Relaxed structures from a DFT study of CH3NCH2 adsorbed on Si-terminated Mo3Si(110) precovered with 14.8 Si per nm²

They can include metastable forms and reference structures, such as a clean host or a free molecule. Learned potentials proposed many of the starting structures, and made any amorphous part.

A slab (C2H5Mo48NSi44), relaxed in rev-vdW-DF2 with the first 32 atoms held:
100
Lattice="11.9807 0 0 -3.9936 11.2955 0 0 0 25" pbc="T T F"
Si 5.99 0 6
Si 9.984 1.412 6
Si 1.997 2.824 6
Si 5.99 4.236 6
Si -1.997 5.648 6
Si 1.997 7.06 6
Si 5.99 8.472 6
Si -1.997 9.884 6
Mo 0.499 0.706 6.865
Mo 3.494 0.706 6.865
Mo -0.499 3.53 6.865
Mo 8.486 3.53 6.865
Mo 4.493 6.354 6.865
Mo 7.488 6.354 6.865
Mo 0.499 9.178 6.865
Mo 3.494 9.178 6.865
Mo 7.987 0.706 7.729
Mo 5.99 2.118 7.729
Mo 3.994 3.53 7.729
Mo 1.997 4.942 7.729
Mo 0 6.354 7.729
Mo -1.997 7.766 7.729
Mo 7.987 9.178 7.729
Mo 5.99 10.589 7.729
Mo 1.498 2.118 8.594
Mo 10.483 2.118 8.594
Mo 6.489 4.942 8.594
Mo 9.485 4.942 8.594
Mo 2.496 7.766 8.594
Mo 5.491 7.766 8.594
Mo -1.498 10.589 8.594
Mo 1.498 10.589 8.594
Si 3.991 1.421 9.426
Si 0.003 4.251 9.432
Si 3.995 5.648 9.444
Si -0.007 8.47 9.439
Si 4 9.883 9.447
Si -3.986 11.291 9.425
Si 7.978 2.836 9.468
Si 7.979 7.044 9.46
Mo 6.53 0.747 10.312
Mo 9.445 0.661 10.32
Mo 5.451 3.469 10.334
Mo 2.522 3.593 10.318
Mo 1.445 6.3 10.329
Mo -1.462 6.402 10.324
Mo -2.529 9.124 10.314
Mo 6.528 9.248 10.321
Mo 0.016 2.135 11.067
Mo 10.007 3.524 11.106
Mo 4.007 7.752 11.144
Mo 2.002 9.15 11.106
Mo 0.027 10.597 11.132
Mo 2.017 0.726 11.192
Mo 5.991 6.337 11.163
Mo 8.004 4.94 11.254
Mo 4.376 1.953 12.133
Mo 3.61 5.058 12.144
Mo 7.651 10.794 12.126
Mo 7.597 2.189 12.206
Mo 0.429 4.818 12.246
Mo 8.359 7.669 12.161
Mo -0.47 7.879 12.188
Mo 4.388 10.465 12.174
Si 10.027 1.352 12.679
Si 2.049 2.907 12.718
Si 5.91 4.042 12.744
Si -1.919 5.724 12.728
Si 1.981 6.968 12.692
Si 6.077 8.659 12.715
Si -2.008 9.824 12.706
Si 6.064 0.144 12.757
Si 2.787 9.08 13.644
Si 0.468 9.732 13.595
Si 10.757 3.442 13.678
Si 4.865 6.737 13.696
Si 1.341 0.808 13.846
Si 7.147 5.992 13.758
Si 8.421 3.932 13.879
Si 3.921 3.471 14.268
Si 8.046 9.238 14.281
Si 8.602 0.44 14.408
Si 1.047 5.873 14.621
Si 9.266 7.099 14.565
Si 11.15 0.172 14.688
Si 5.013 1.432 14.696
Si 0.871 3.43 14.779
Si 4.866 9.219 14.755
Si -0.42 7.717 14.894
Si -0.764 11.14 15.019
Si 7.266 2.223 15.089
Si 3.41 5.588 15.141
N -1.061 10.107 16.38
C -0.353 8.832 16.5
H 0.706 8.956 16.802
H 1.601 0.147 17.309
H -0.841 8.223 17.283
C -1.875 10.496 17.524
H -2.647 9.732 17.732
H -1.265 10.634 18.435

A slab (C2H5Mo48NSi44), relaxed in rev-vdW-DF2 with the first 32 atoms held:
100
Lattice="11.9807 0 0 -3.9936 11.2955 0 0 0 25" pbc="T T F"
Si 5.99 0 6
Si 9.984 1.412 6
Si 1.997 2.824 6
Si 5.99 4.236 6
Si -1.997 5.648 6
Si 1.997 7.06 6
Si 5.99 8.472 6
Si -1.997 9.884 6
Mo 0.499 0.706 6.865
Mo 3.494 0.706 6.865
Mo -0.499 3.53 6.865
Mo 8.486 3.53 6.865
Mo 4.493 6.354 6.865
Mo 7.488 6.354 6.865
Mo 0.499 9.178 6.865
Mo 3.494 9.178 6.865
Mo 7.987 0.706 7.729
Mo 5.99 2.118 7.729
Mo 3.994 3.53 7.729
Mo 1.997 4.942 7.729
Mo 0 6.354 7.729
Mo -1.997 7.766 7.729
Mo 7.987 9.178 7.729
Mo 5.99 10.589 7.729
Mo 1.498 2.118 8.594
Mo 10.483 2.118 8.594
Mo 6.489 4.942 8.594
Mo 9.485 4.942 8.594
Mo 2.496 7.766 8.594
Mo 5.491 7.766 8.594
Mo -1.498 10.589 8.594
Mo 1.498 10.589 8.594
Si 11.97 0.011 9.444
Si 4.003 1.398 9.437
Si 3.994 5.635 9.431
Si 0.007 8.48 9.429
Si 3.997 9.896 9.409
Si 7.99 2.833 9.477
Si -0.004 4.225 9.459
Si 7.995 7.043 9.469
Mo 9.439 0.653 10.32
Mo 6.52 0.766 10.319
Mo 5.452 3.489 10.307
Mo 2.547 3.578 10.326
Mo 1.465 6.284 10.317
Mo -1.461 6.408 10.335
Mo -2.554 9.114 10.318
Mo 6.543 9.221 10.314
Mo 3.999 7.756 11.047
Mo 2.003 0.704 11.067
Mo 5.999 6.378 11.132
Mo -0.001 2.12 11.185
Mo 9.981 3.531 11.174
Mo 7.985 4.942 11.222
Mo 2.037 9.171 11.163
Mo 0.002 10.561 11.195
Mo -0.385 7.929 12.078
Mo 4.339 10.387 12.098
Mo 4.428 1.997 12.179
Mo 7.585 2.188 12.241
Mo 0.401 4.825 12.178
Mo 3.524 5.117 12.223
Mo 7.548 10.697 12.169
Mo 8.466 7.713 12.328
Si 5.998 0.122 12.719
Si 9.873 1.235 12.723
Si 2.073 2.879 12.688
Si 5.898 4.193 12.679
Si 1.925 7.035 12.693
Si 5.953 8.548 12.664
Si -2.076 9.89 12.668
Si -1.917 5.772 12.757
Si 1.097 0.835 13.607
Si -0.895 3.182 13.697
Si 5.184 6.461 13.658
Si 8.772 3.862 13.799
Si 2.596 9.176 13.832
Si 7.517 5.916 13.863
Si 0.221 9.965 13.905
Si 7.889 0.469 14.302
Si 3.355 0.918 14.258
Si 0.058 6.475 14.253
Si 5.42 2.697 14.378
Si 2.717 4.274 14.514
Si -1.529 8.255 14.463
Si 7.28 9.479 14.464
Si 4.775 9.629 14.729
Si 11.031 0.673 14.769
Si 3.088 6.657 14.776
Si 0.451 4.384 15.235
Si 7.538 2.504 15.356
Si 8.376 7.601 15.356
N 3.982 3.279 15.587
C 3.405 1.933 15.937
H 2.397 2.051 16.373
H 4.935 4.955 16.485
H 4.057 1.452 16.687
C 4.435 4.025 16.792
H 5.148 3.403 17.355
H 3.577 4.267 17.436

A slab (C2H5Mo48NSi44), relaxed in rev-vdW-DF2 with the first 32 atoms held:
100
Lattice="11.9807 0 0 -3.9936 11.2955 0 0 0 25" pbc="T T F"
Si 5.99 0 6
Si 9.984 1.412 6
Si 1.997 2.824 6
Si 5.99 4.236 6
Si -1.997 5.648 6
Si 1.997 7.06 6
Si 5.99 8.472 6
Si -1.997 9.884 6
Mo 0.499 0.706 6.865
Mo 3.494 0.706 6.865
Mo -0.499 3.53 6.865
Mo 8.486 3.53 6.865
Mo 4.493 6.354 6.865
Mo 7.488 6.354 6.865
Mo 0.499 9.178 6.865
Mo 3.494 9.178 6.865
Mo 7.987 0.706 7.729
Mo 5.99 2.118 7.729
Mo 3.994 3.53 7.729
Mo 1.997 4.942 7.729
Mo 0 6.354 7.729
Mo -1.997 7.766 7.729
Mo 7.987 9.178 7.729
Mo 5.99 10.589 7.729
Mo 1.498 2.118 8.594
Mo 10.483 2.118 8.594
Mo 6.489 4.942 8.594
Mo 9.485 4.942 8.594
Mo 2.496 7.766 8.594
Mo 5.491 7.766 8.594
Mo -1.498 10.589 8.594
Mo 1.498 10.589 8.594
Si 7.992 2.813 9.425
Si -0.008 4.239 9.425
Si 3.984 5.648 9.445
Si 7.996 7.061 9.438
Si 3.99 9.884 9.446
Si 7.983 11.28 9.432
Si 4.003 1.401 9.47
Si 0.01 8.489 9.46
Mo 9.457 0.64 10.319
Mo 6.531 0.768 10.335
Mo 5.45 3.49 10.312
Mo 2.535 3.575 10.325
Mo 1.456 6.281 10.317
Mo -1.46 6.408 10.313
Mo -2.535 9.131 10.322
Mo 6.54 9.231 10.334
Mo 1.976 0.709 11.106
Mo -0.012 2.098 11.065
Mo 7.962 4.93 11.122
Mo 5.983 6.375 11.095
Mo 3.987 7.78 11.142
Mo 9.969 3.511 11.194
Mo 1.997 9.193 11.172
Mo -0.017 10.591 11.255
Mo 7.6 2.277 12.126
Mo 0.335 4.742 12.133
Mo 4.384 2.052 12.21
Mo 3.601 5.07 12.177
Mo 8.452 7.647 12.174
Mo -0.379 7.867 12.161
Mo 4.383 10.467 12.155
Mo 7.551 10.717 12.253
Si 6.069 0.197 12.746
Si 9.927 1.337 12.715
Si 1.956 2.887 12.684
Si -1.986 5.712 12.709
Si 1.917 6.884 12.697
Si 6.023 8.54 12.698
Si -2.082 9.801 12.733
Si 5.922 4.093 12.758
Si 7.564 5.781 13.587
Si 5.23 6.43 13.643
Si 1.222 0.799 13.673
Si 3.119 8.803 13.717
Si 0.836 9.552 13.773
Si 3.557 0.316 13.879
Si 10.637 3.445 13.854
Si 8.048 0.798 14.263
Si 0.003 6.315 14.267
Si 3.366 3.826 14.42
Si -1.265 8.429 14.573
Si 6.865 9.728 14.62
Si 6.965 2.851 14.694
Si 0.831 4.073 14.693
Si 3.132 6.358 14.744
Si 11.114 0.862 14.782
Si 8.376 7.934 14.901
Si 4.713 2.038 15.081
Si 8.773 4.393 15.061
Si 4.522 9.993 15.185
N 8.167 6.875 16.296
C 9.025 5.713 16.5
H -1.893 6.008 16.466
H 6.277 5.962 16.7
H 6.32 7.738 16.841
C 6.9 6.821 17.02
H 8.827 5.273 17.49
H 7.087 6.73 18.103

A slab (C2H5Mo48NSi44), relaxed in rev-vdW-DF2 with the first 32 atoms held:
100
Lattice="11.9807 0 0 -3.9936 11.2955 0 0 0 25" pbc="T T F"
Si 5.99 0 6
Si 9.984 1.412 6
Si 1.997 2.824 6
Si 5.99 4.236 6
Si -1.997 5.648 6
Si 1.997 7.06 6
Si 5.99 8.472 6
Si -1.997 9.884 6
Mo 0.499 0.706 6.865
Mo 3.494 0.706 6.865
Mo -0.499 3.53 6.865
Mo 8.486 3.53 6.865
Mo 4.493 6.354 6.865
Mo 7.488 6.354 6.865
Mo 0.499 9.178 6.865
Mo 3.494 9.178 6.865
Mo 7.987 0.706 7.729
Mo 5.99 2.118 7.729
Mo 3.994 3.53 7.729
Mo 1.997 4.942 7.729
Mo 0 6.354 7.729
Mo -1.997 7.766 7.729
Mo 7.987 9.178 7.729
Mo 5.99 10.589 7.729
Mo 1.498 2.118 8.594
Mo 10.483 2.118 8.594
Mo 6.489 4.942 8.594
Mo 9.485 4.942 8.594
Mo 2.496 7.766 8.594
Mo 5.491 7.766 8.594
Mo -1.498 10.589 8.594
Mo 1.498 10.589 8.594
Si 11.975 0 9.446
Si 4.001 1.414 9.439
Si -0.002 4.236 9.444
Si 3.99 5.632 9.432
Si 0.002 8.463 9.426
Si 3.986 9.888 9.425
Si 7.995 2.839 9.46
Si 7.996 7.048 9.468
Mo 9.446 0.636 10.321
Mo 6.522 0.759 10.314
Mo 5.456 3.482 10.325
Mo 2.548 3.583 10.33
Mo 1.472 6.29 10.318
Mo -1.457 6.415 10.335
Mo -2.536 9.136 10.312
Mo 6.529 9.223 10.321
Mo 1.991 0.734 11.106
Mo -0.013 2.131 11.143
Mo 5.968 6.358 11.106
Mo 3.978 7.748 11.067
Mo -0.027 10.582 11.132
Mo 9.983 3.546 11.162
Mo 1.977 9.158 11.192
Mo 7.97 4.943 11.254
Mo 0.384 4.824 12.144
Mo -0.382 7.929 12.133
Mo 4.329 10.385 12.126
Mo 4.462 2.004 12.186
Mo 7.615 2.214 12.162
Mo 3.565 5.064 12.248
Mo 8.376 7.695 12.206
Mo 7.594 10.714 12.175
Si 6.002 0.06 12.706
Si 9.898 1.225 12.716
Si 2.013 2.916 12.693
Si 5.912 4.157 12.729
Si -1.917 5.84 12.744
Si 1.944 6.976 12.718
Si 5.947 8.531 12.679
Si -2.069 9.739 12.757
Si 3.524 0.153 13.594
Si 1.206 0.805 13.644
Si -0.87 3.146 13.696
Si 5.217 6.441 13.678
Si 8.828 3.891 13.759
Si 2.653 9.075 13.846
Si 7.553 5.95 13.875
Si 7.926 0.646 14.281
Si 0.071 6.409 14.268
Si 7.37 9.444 14.408
Si 6.713 2.787 14.571
Si 2.949 4.01 14.623
Si -1.021 8.448 14.696
Si 4.823 9.715 14.689
Si 11.108 0.662 14.755
Si 3.122 6.455 14.779
Si 4.418 2.166 14.894
Si 0.761 10.036 15.017
Si 0.585 4.293 15.143
Si 8.705 7.66 15.087
N 1.059 11.068 16.38
C 4.347 1.049 16.499
H 3.287 0.927 16.799
H 4.835 1.655 17.283
H 2.393 9.732 17.304
C 1.877 10.68 17.52
H 6.644 0.147 17.724
H 1.271 10.544 18.434

A slab (Mo48Si44), relaxed in rev-vdW-DF2 with the first 32 atoms held:
92
Lattice="11.9807 0 0 -3.9936 11.2955 0 0 0 25" pbc="T T F"
Si 5.99 0 6
Si 9.984 1.412 6
Si 1.997 2.824 6
Si 5.99 4.236 6
Si -1.997 5.648 6
Si 1.997 7.06 6
Si 5.99 8.472 6
Si -1.997 9.884 6
Mo 0.499 0.706 6.865
Mo 3.494 0.706 6.865
Mo -0.499 3.53 6.865
Mo 8.486 3.53 6.865
Mo 4.493 6.354 6.865
Mo 7.488 6.354 6.865
Mo 0.499 9.178 6.865
Mo 3.494 9.178 6.865
Mo 7.987 0.706 7.729
Mo 5.99 2.118 7.729
Mo 3.994 3.53 7.729
Mo 1.997 4.942 7.729
Mo 0 6.354 7.729
Mo -1.997 7.766 7.729
Mo 7.987 9.178 7.729
Mo 5.99 10.589 7.729
Mo 1.498 2.118 8.594
Mo 10.483 2.118 8.594
Mo 6.489 4.942 8.594
Mo 9.485 4.942 8.594
Mo 2.496 7.766 8.594
Mo 5.491 7.766 8.594
Mo -1.498 10.589 8.594
Mo 1.498 10.589 8.594
Si 7.989 2.821 9.421
Si 0.002 4.24 9.421
Si 3.982 5.641 9.44
Si 7.992 7.059 9.408
Si 3.985 9.894 9.446
Si 7.983 11.277 9.425
Si 3.996 1.405 9.474
Si 0.013 8.482 9.473
Mo 9.454 0.637 10.334
Mo 6.526 0.768 10.324
Mo 5.448 3.478 10.327
Mo 2.553 3.581 10.345
Mo 1.436 6.281 10.318
Mo -1.436 6.409 10.308
Mo -2.524 9.122 10.314
Mo 6.521 9.246 10.338
Mo -0.011 2.105 11.04
Mo 1.976 0.696 11.116
Mo 9.978 3.515 11.144
Mo 7.977 4.946 11.131
Mo 5.981 6.374 11.076
Mo 4 7.783 11.112
Mo 1.992 9.191 11.202
Mo -0.014 10.586 11.225
Mo 7.614 2.259 12.088
Mo 8.407 7.641 12.06
Mo 0.355 4.734 12.153
Mo 3.651 5.09 12.19
Mo 4.381 10.43 12.211
Mo 7.554 10.736 12.206
Mo 4.393 2.064 12.28
Mo -0.397 7.84 12.287
Si 1.976 6.925 12.627
Si 6.062 0.182 12.72
Si 9.96 1.381 12.722
Si 1.952 2.844 12.685
Si 6.014 4.133 12.747
Si -1.962 5.731 12.67
Si 6.027 8.524 12.723
Si -2.074 9.731 12.734
Si 1.423 0.656 13.708
Si 5.368 6.396 13.724
Si 10.5 3.579 13.84
Si 7.782 5.85 13.831
Si 3.003 8.876 13.842
Si 0.696 9.521 13.965
Si 3.802 0.408 14.147
Si 8.029 0.87 14.237
Si 3.341 3.862 14.431
Si 0.48 6.206 14.411
Si 8.863 8.26 14.485
Si 11.232 0.778 14.685
Si 7.161 3.058 14.665
Si 0.791 3.84 14.692
Si 3.111 6.425 14.702
Si 6.902 9.708 14.653
Si 4.9 2.263 15.074
Si -0.769 8.054 15.139
Si 4.549 10.081 15.155
Si 8.948 4.531 15.498
